| Crystal | Symmetry | System | Method | Remark | Result |
|---|---|---|---|---|---|
| interstitial O at the Σ5 (210)[001] symmetric tilt grain boundary in rock-salt TiN | - | one solute atom per 0.80 nm² | RPBE | not checked against measurements | Rice-Wang strengthening energy per solute atom (positive = strengthening, negative = embrittling), solute in its most stable site on either fracture surface -1.19 eV |
| CuAu-type In0.5Ga0.5As | - | rhenium incorporated on the gallium sublattice, atomically ordered alloy, global-minimum geometry for each charge state q | DFT-HSE06 | not checked against measurements | Ω_rel at q = 0 -2.2 Å³; biaxial strain coefficient of the formation energy, (001) plane, tensile strain positive, charge state q = 0 11 meV/%; dE_f/dε for uniaxial stress along tetragonal [100], tension positive, charge state 0 6 meV/% |
| CuInP2S6-type CuSbP2Se6 monolayer | - | in a form with the mobile ion in the middle plane, moved towards the other metal, on the polar form's lattice | DFT-r2SCAN | not checked against measurements | energy difference from the polar phase 39.82 meV per 10-atom cell |
| wet HF etching of the Si–O bond in Si(CH3)2–O of the cyclic organosilicate low-k model Si(CH3)2O(SiH2O), aqueous | - | extra explicit waters: 3, etchant: 1 M, mechanism: associative | LC-ωPBE-D3(BJ)/SMD//B3LYP-D4 | this method missed its lab check; a structure keeps a stray imaginary mode | Gibbs free energy of the first transition state (Si-F bond formation and H transfer) relative to the separated reactants at 25 °C 38.9 kJ mol⁻¹; Gibbs energy of the addition intermediate at 25 °C measured from the isolated reactants 29.1 kJ mol⁻¹; ΔG(isolated reactants → transition state 2) for cleavage of the Si–O bond at 25 °C 37.8 kJ mol⁻¹ |
| C-type yttrium sesquioxide | - | complex formed by an oxygen interstitial and silicon incorporated on the yttrium sublattice, charge -1, C1 symmetry, local vibrational mode: the 3rd highest of 5 found about its light atoms, mainly a stretch of O-Si | PBEsol at r²SCAN's lattice | its lab check passed, but had no case like this | harmonic frequency 844 1/cm |
| hydroxylated MgO(111) (13.1 bridging OH/nm²) after OH → Br exchange at 3.3 sites per nm² | - | simulation cell with a 0.92 nm² cross-section parallel to the surface | rev-vdW-DF2//r²SCAN+rVV10 | - | vacuum potential energy step change from the unmodified surface, relative to the deep-slab potential 2.82 eV |
| amorphous InGaO_x (In/Ga = 1/1) | - | O atom (neighbours Ga at 1.84 Å (which has 4 O), Ga at 1.86 Å (4 O), In at 2.16 Å (5 O); 3.61 Å from the defect) at an O vacancy (charge +2; the missing O was bonded to 1 In and 2 Ga; nearest metals Ga at 1.8 Å, In at 1.9 Å, Ga at 2.9 Å, Ga at 3.2 Å and In at 3.7 Å) | LAK on r²SCAN geometries | such values missed their lab check; a learned potential made the glass; the sign means little, as η is near 1 | ¹⁷O quadrupole coupling C_Q (eQV_zz/h) 4.77 MHz; EFG asymmetry parameter η 0.94 |
| reaction cyclo[C(CH2CH3)(SiI3)CHCHCHCH]* → cyclo[C(CH2CH3)(SiI2)CHCHCHCH]* + I* on Ni/Si-terminated NiSi(010) (axes b < a < c) | - | - | rev-vdW-DF2 | the surface itself rearranges; further bonds break past the saddle | TS Si···I distance (bond cleavage) 3.17 Å; magnitude of the imaginary frequency at the transition state in the rigid-slab approximation 14 1/cm; Bader charge on the adsorbate in the transition state (net) -1.48 e; ZPE(TS) − ZPE(reactant state) -0.03 eV |
| 5-atom Bi cluster on the Ir(111) surface | - | lowest total energy among the structures sampled, no cluster-surface reaction | r²SCAN+rVV10 | this method missed its lab check; a larger cell may hold a lower, longer shape | energy released per atom when isolated adatoms aggregate into the cluster (positive if exothermic) -0.17 eV; binding energy of one atom to the rest of the adsorbed cluster, relative to an isolated adatom (positive if bound) -0.28 eV; Eb = (E_slab + n E_atom − E_cluster/slab)/n 4.22 eV; energy cost of dividing into two surface-bound clusters with 3 and 2 atoms -0.47 eV |
| rock salt Zn0.67Mg0.33O with Zr on 4.17% of the cation sites and compensating vacancies on 4.17% of the cation sites | - | stress-free, one quasi-random Zn28Mg16Zr2O48 cell | DFT-r2SCAN | not checked against measurements | cell length a 4.267 Å |
| metal-insulator-metal stack (monoclinic HfO2(001), TaN(001) electrodes) | - | N atom (bonded to 5 Ta at 2.06 to 2.21 Å; 2.4 Å from the defect's centre; 2.1 Å into the electrode from the electrode's outer plane) at interstitial O (3.4 Å into the electrode from the electrode's outer plane) in a stack | r²SCAN ΔSCF | atoms' shifts narrowly missed their lab check; one small model of the interface; the stack has a lower, rebuilt form; includes a wider rearrangement of the stack | N 1s CLS vs. the same atom with the defect absent -0.78 eV |
| ordered Hf0.5Zr0.5O2 | Cmmm, orthorhombic | barium incorporated on the hafnium sublattice | DFT-r2SCAN | this charge state isn't settled | μ_Ba in the PAW sphere at defect charge state q = +1 0.00 Bohr magnetons |
| cubic diindium trioxide | - | gold incorporated on the indium sublattice, charge +1, spin 1/2, on the In site with 6 O at a mean 2.18 Å, about Ci symmetry, nucleus: O with 3 In at 2.13 to 2.20 Å and 1 Au at 2.27 Å, 2.27 Å from the atom with the most spin, mean of 2 alike | PBEsol on HSE06 geometries | this charge is never the stable one | a_iso(¹⁷O) -67.6 MHz; electron–nuclear dipolar coupling constant T for ¹⁷O (A∥ = A_iso + 2T) -35.3 MHz; nuclear quadrupole coupling constant of ¹⁷O -2.99 MHz; N↑ − N↓ in the atom's Voronoi cell 0.233 electrons |
| amorphous InGaO_x (In/Ga = 2/1) | - | O atom (neighbours Ga at 1.92 Å (which has 5 O), In at 2.12 Å (6 O), In at 2.17 Å (5 O)), quenched, defect-free, sample ID 7, 1 eV broadening applied, energy calibrant: measured ZnO peak | r²SCAN with half a core hole | not checked against measurements; a learned potential made the glass | peak absorption cross section at the oxygen K edge (1st peak out of 4) 1.08 Mb; absolute height of the 2nd of 4 peaks in the oxygen K-edge absorption spectrum 0.79 Mb; O K-edge absorption cross section at the 3rd of 4 peaks 1.08 Mb; σ_peak (O K-edge, peak 4 of 4) 0.47 Mb |
| bare Al(111) slab | - | C atom (bonded to 2 H, O and C; one of 4 alike) of intact adsorbed Si(OEt)4, adsorbed at an areal density of 0.91/nm² | r²SCAN ΔSCF on r²SCAN+rVV10 geometries | not checked against measurements | initial-state part of the C 1s shift (relative to C bonded to 2 H, O and C in gaseous Si(OEt)4, after adding the adsorbate-free surface's work function) 1.38 eV |
| amorphous In-Zn oxide (In:Zn = 5:1) | - | O atom (bonded to 3 In; 3.29 Å from the defect) at an O vacancy (charge +2; the missing O was bonded to 3 In; nearest metals In at 2.2 Å, In at 2.4 Å, In at 2.7 Å, Zn at 2.9 Å and In at 3.4 Å) | HSE06 on r²SCAN geometries | such values missed their lab check; a learned potential made the glass | ¹⁷O quadrupole coupling C_Q (eQV_zz/h) 4.92 MHz |